Calculated properties

compound  space group  method  enthalpy of formation [eV/atom]
trigonal Dy2GeBr2  No. 164  r2SCAN+rVV10  -1.7
tetragonal Na6ZrO5  No. 107  r2SCAN  -2.1
tetragonal NaNp5S8  No. 82  r2SCAN  -2.1
tetragonal BaAg6Si2  No. 123  r2SCAN  -0.1
orthorhombic CeEu2B2N4  No. 71  r2SCAN  -1.4
Ca3Ag4Ga4  Immm  r2SCAN  -0.4
triclinic Cu6OF11  No. 1  r2SCAN  -1.7
MgGaAl14  Amm2  r2SCAN  0.0
Sc3Au5  P-62m  r2SCAN  -0.8
monoclinic CaFeF5  No. 15  r2SCAN+U  -3.3
Cr2IrB2  Cmcm  r2SCAN  -0.4
rhombohedral TlBiMn2O6  No. 146  r2SCAN+U  -1.5